DFT results

Compound	Symmetry	Case	Method	Remark	Result
orthorhombic HoCd3	Cmcm	-	r2SCAN	-	electron–phonon mass-enhancement parameter λ 0.35; relative contribution of the three lowest phonon branches to λ 24 %; superconducting Tc without 4f moments 0.00 K; anisotropic superconducting Tc neglecting 4f magnetic moments 0.00 K; Sommerfeld constant γ including the electron-phonon factor (1 + λ) 5.3 mJ/(K² mol of formula units); N(EF) for both spins 0.42 per eV per atom
hexagonal Sc2In	P63/mmc	-	r2SCAN	-	mean force-constant self-term for Sc 79 N/m; mean force-constant self-term for In 94 N/m
Cu2ZrSe3	C2/m	-	r2SCAN	-	position of the strongest infrared absorption band 185 cm⁻¹; intensity of the strongest IR band 403 km/mol; total IR intensity 1097 km/mol; highest polar LO phonon frequency 281 cm⁻¹
trigonal LaGeSbO6	P312	at 300 K	r2SCAN	-	median heat-carrier MFP 30 nm; median phonon group velocity (heat-carrying modes) 3.1 km s⁻¹; median τ of heat-carrying phonons 10 ps
orthorhombic thallium bromide (TlBr)	Cmcm	free holes	r2SCAN + spin-orbit coupling	-	thermopower S with 1e+18 carriers/cm³ at room temperature 463 uV/K; thermopower S with 1e+19 carriers/cm³ at room temperature 270 uV/K; thermopower S with 1e+20 carriers/cm³ at room temperature 105 uV/K; thermopower S with 1e+21 carriers/cm³ at room temperature 46 uV/K
monoclinic Ba3SnP3	P21/c	at 300 K	r2SCAN+rVV10	-	ω at 50% κph accumulation 29 cm⁻¹; ω at 90% κph accumulation 91 cm⁻¹
CuInSnS4	Imma	-	HSE06 + spin-orbit coupling	-	intrinsic thermopower at 900 K -411 uV/K
Sr3Ga3TaSi2O14	P321	at 600 K	r2SCAN	-	lattice thermal conductivity κL 1.2 W m-1 K-1; isotope-pure lattice thermal conductivity (LTC) 1.2 W m-1 K-1; κL at 100 nm grain size 1.2 W m-1 K-1; lattice heat diffusivity 0.43 mm²/s; volumetric heat capacity at constant volume 2.84 MJ/(m³ K); anharmonic linewidth/frequency (heat-capacity-weighted, %) 6.2
rhombohedral Al6C3N2	R-3m	-	r2SCAN	-	coefficient of thermal expansion (CTE) in the a direction at room temperature 4.2 ppm/°C; b-axis CTE at room temperature 4.2 ppm/°C; lattice thermal expansion coefficient (1/c)(dc/dT) at room temperature 5.7 ppm/°C
rhombohedral KErO2	R-3m	at 300 K	r2SCAN	-	ω at 50% κph accumulation 88 cm⁻¹; ω at 90% κph accumulation 156 cm⁻¹
1T-TiSe2	P-3m1	electrons	r2SCAN + spin-orbit coupling	The undoped crystal's own electrons and holes change the coefficient by 10 μV/K or more up to 10²¹ per cm³ at 300 K, up to 10²¹ at 600 K and up to 10²¹ at 900 K, and the second set's often at heavier doping and lower temperature too. Those values hang on the overlap, and on giving electrons and holes the same relaxation time. r2SCAN can close a real gap. HSE06 gives these bands no gap	thermopower S with 1e+18 carriers/cm³ at 900 K -16 uV/K; thermopower S with 1e+19 carriers/cm³ at 900 K -16 uV/K; thermopower S with 1e+20 carriers/cm³ at 900 K -21 uV/K; thermopower S with 1e+21 carriers/cm³ at 900 K -53 uV/K
rhombohedral Sr9As4S15	R3m	-	r2SCAN+rVV10 and r2SCAN	signs depend on the cell's orientation	d15 -3.8 pC/N; d22 -1.3 pC/N; d31 -2.7 pC/N; d33 8.4 pC/N
t-lithium iron(III) oxide	Pna21	at 300 K	r2SCAN+U	-	a-axis κph within one 100 nm crystallite 9.6 W m-1 K-1; b-axis lattice thermal conductivity of a single 100 nm grain 9.3 W m-1 K-1; lattice thermal conductivity along the c axis within a single 100 nm grain 12 W m-1 K-1
tetragonal Ba4Hf3O10	I4/mmm	free holes	HSE06 + spin-orbit coupling	-	thermopower S with 1e+18 carriers/cm³ at 900 K 853 uV/K; thermopower S with 1e+19 carriers/cm³ at 900 K 655 uV/K; thermopower S with 1e+20 carriers/cm³ at 900 K 457 uV/K; thermopower S with 1e+21 carriers/cm³ at 900 K 259 uV/K
monoclinic barium indate (Ba2In2O5)	C2/m	at 300 K	r2SCAN	-	ω at 50% κph accumulation 46 cm⁻¹; ω at 90% κph accumulation 212 cm⁻¹
CdBeSe2	Pna21	at 600 K	r2SCAN	-	a-axis κph within one 100 nm crystallite 1.4 W m-1 K-1; b-axis lattice thermal conductivity of a single 100 nm grain 1.8 W m-1 K-1; lattice thermal conductivity along the c axis within a single 100 nm grain 1.6 W m-1 K-1